Simulation summary

compound & space group & system & functional & remark & average electron effective mass [m_0] \\
\hline
Ag$_2$AlGaO$_4$ & P$\bar{3}$m1, No. 164 & m/n superlattice, m = 3, n = 3 & HSE06 & - & 0.63 \\
ordered Ba$_{0.5}$Sr$_{0.5}$C$_2$ & Cm, No. 8 & m/n superlattice, m = 1, n = 1 & rSCAN & - & 0.54 \\
In2GaAlSb4 & Cm & - & r2SCAN & doubtful: the gap is so narrow that the bands may be inverted & 0.03 \\
K$_2$Na$_2$PoTe & P4mm, No. 99 & m/n superlattice, m = 1, n = 1 & PBEsol+D3 & - & 0.18 \\